rev-vdW-DF2 gives MeCp adsorbed on Si-terminated HfSi(210) (axes b < c < a) a smallest bond length between C of the adsorbate and Hf of the surface of 2.49 Å and a longest carbon-carbon bond length in the adsorbate of 1.50 Å.